Computed values

compound & space group & system & functional & remark & result \\
\hline
FeTaB (10$\bar{1}$0) & P$\bar{6}$2m & 10.2 Å thick & DFT (r2SCAN) & - & density of states within about 0.2 eV of the Fermi energy 0.492 states/eV per atom; spin polarisation in the vicinity of the Fermi level 21.56 %; maximum local spin moment 1.928 Bohr magnetons \\
Pd$_2$MgSb (110) & Fm$\bar{3}$m & 9.1 Å thick & WC & doubtful & density of states within about 0.2 eV of the Fermi energy 0.339 states/eV per atom \\
AlCuCoRu & F$\bar{4}$3m & - & DFT (r2SCAN) & - & density of states within about 0.2 eV of the Fermi energy 0.885 states/eV per atom; average electron speed at the Fermi level 2.871 10⁵ m/s; spin polarisation in the vicinity of the Fermi level -72.58 %; maximum local spin moment 1.485 Bohr magnetons \\
CrAg$_2$Br$_6$ & R$\bar{3}$ & - & optB88-vdW & - & density of states within about 0.2 eV of the Fermi energy 1.016 states/eV per atom; spin polarisation in the vicinity of the Fermi level 26.36 %; maximum local spin moment 2.862 Bohr magnetons \\
BiIrTh & - & (110) slab, thickness of about 7 Å, with substitution of the outermost Th by Y & DFT (r2SCAN) & - & density of states within about 0.2 eV of the Fermi energy 0.804 states/eV per atom \\
orthorhombic VLaO$_3$ (100) & - & 8.2 Å thick & DFT-PBEsol & not the ground state & density of states within about 0.2 eV of the Fermi energy 0.510 states/eV per atom; spin polarisation in the vicinity of the Fermi level 99.18 %; maximum local spin moment 1.493 Bohr magnetons \\
Ga$_3$La (100) & C2/m & 10.9 Å thick & hybrid DFT (HSE06) & - & density of states within about 0.2 eV of the Fermi energy 0.282 states/eV per atom \\
GaAgMgBa (11$\bar{2}$0) & R3m & 4.7 Å thick & DFT-PBEsol & - & density of states within about 0.2 eV of the Fermi energy 0.773 states/eV per atom \\
Al$_2$Ga$_2$Mg (100) & I4/mmm & 8.2 Å thick & r2SCAN+SOC & doubtful & density of states within about 0.2 eV of the Fermi energy 0.329 states/eV per atom \\
Ga$_2$Ru$_3$V$_3$ (11$\bar{2}$0) & R3m & 4.2 Å thick & hybrid DFT (HSE06) & - & density of states within about 0.2 eV of the Fermi energy 0.427 states/eV per atom \\
NiPdPtCo (100) & I$\bar{4}$m2 & 3.8 Å thick & vdW-DF-cx & - & density of states within about 0.2 eV of the Fermi energy 1.579 states/eV per atom; spin polarisation in the vicinity of the Fermi level -74.31 %; maximum local spin moment 1.958 Bohr magnetons \\
SnNi$_2$Ti$_2$ (100) & P4$_2$/mnm & 10.1 Å thick & hybrid DFT (HSE06) & - & density of states within about 0.2 eV of the Fermi energy 0.453 states/eV per atom \\
PdIrRu (11$\bar{2}$0) & P3m1 & 8.1 Å thick & DFT (LDA) & - & density of states within about 0.2 eV of the Fermi energy 1.348 states/eV per atom \\
FeNaH$_3$ & P6$_3$/mmc & - & r2SCAN-L & - & density of states within about 0.2 eV of the Fermi energy 0.423 states/eV per atom; spin polarisation in the vicinity of the Fermi level -65.26 %; maximum local spin moment 1.820 Bohr magnetons \\
RuV$_8$ (110) & I4/mmm & 18.8 Å thick & r2SCAN+SOC & - & density of states within about 0.2 eV of the Fermi energy 1.196 states/eV per atom \\
La$_5$Mg$_6$Sr & - & (001) slab, ≈8-Å-thick layer, film plane {110} in the underlying cubic frame, outermost La exchanged for Lu & PBEsol+SOC & doubtful & density of states within about 0.2 eV of the Fermi energy 1.150 states/eV per atom \\
NbPtSi & Pnma & (110) surface, 6.6 Å film & hybrid DFT (HSE06) & - & density of states within about 0.2 eV of the Fermi energy 0.340 states/eV per atom \\
ZnNiTi$_4$ & P4/mmm & - & WC & - & density of states within about 0.2 eV of the Fermi energy 0.829 states/eV per atom \\
Ga$_4$Co$_3$Mn (110) & P4/mmm & 5.9 Å thick & DFT-PBEsol & - & density of states within about 0.2 eV of the Fermi energy 0.881 states/eV per atom; maximum local spin moment 3.211 Bohr magnetons \\
ordered Ba$_{0.5}$Ca$_{0.5}$Au & Fm$\bar{3}$m & - & DFT (LDA) & - & density of states within about 0.2 eV of the Fermi energy 0.601 states/eV per atom; average electron speed at the Fermi level 5.912 10⁵ m/s; Hill shear modulus 21.33 GPa; aggregate Young's modulus Y (VRH) 56.91 GPa; stiffness matrix element C11 83.35 GPa; stiffness matrix element C12 44.13 GPa \\
CaRuCoSi2 & I-4m2 & (100) surface, 6.0 Å film & hybrid DFT (HSE06) & - & density of states within about 0.2 eV of the Fermi energy 0.446 states/eV per atom \\
Ca2AuGa & Amm2 & - & DFT (LDA) & - & density of states within about 0.2 eV of the Fermi energy 0.794 states/eV per atom; average electron speed at the Fermi level 4.260 10⁵ m/s \\
ZrSnSe4 & C2/m & - & TM & - & density of states within about 0.2 eV of the Fermi energy 0.217 states/eV per atom \\
HfTi4C5 & I4/mmm & (110) surface, 8.7 Å film & r2SCAN+rVV10 & - & density of states within about 0.2 eV of the Fermi energy 0.150 states/eV per atom \\